Computed values

* clean TiN(100), surface Ti atom (bonded to 5 N, and to O of the adsorbate; 0.2 Å above the adsorbate-free surface's top heavy atom) beside intact adsorbed MeCHO, surface coverage 0.86 nm⁻²: RPBE ΔSCF on r2SCAN+rVV10 geometries (remark: its lab check passed, but had no case like this; its calibration, in a metal, may not carry over) E_B(Ti 2p3/2) (E_F = 0, calibrated to one experimental line) 455.41 eV
* clean (001)-oriented C54 TiSi₂ surface, surface Ti atom (bonded to 7 Si, and to F and 2 C of the adsorbate; 0.2 Å above the adsorbate-free surface's top heavy atom) beside reacted hexafluorobutadiene (split into C4F3 (on Si and Ti) and 3 × F (on Ti)), surface coverage 0.64 nm⁻²: RPBE ΔSCF on r2SCAN+rVV10 geometries (remark: its lab check passed, but had no case like this; the thin slab distorts; the surface is metastable, as it has a lower form; its calibration, in a metal, may not carry over; other products may be lower) E_B(Ti 2p3/2) (E_F = 0, calibrated to one experimental line) 454.49 eV